Calculations on a Ga atom (neighbours O at 1.83, 1.84, 1.92 and 1.96 Å; nearest metal Zn at 3.12 Å; 1.78 Å from the defect) at an O vacancy (charge +2; the missing O was bonded to 2 Ga and 1 Zn; nearest metals Ga at 1.8 Å, Ga at 2.0 Å, Zn at 2.3 Å, Zn at 3.0 Å and Zn at 3.7 Å) in amorphous InGaZnO4 of low density (5.24 g/cm³) with HSE06 on r2SCAN geometries (remark: such values missed their lab check; a learned potential made the glass; includes a lasting rearrangement of the glass; the sign means little, as η is near 1) yield a ⁷¹Ga quadrupole coupling constant (C_Q) of 17.0 MHz and an asymmetry parameter η of the electric field gradient tensor of 0.99.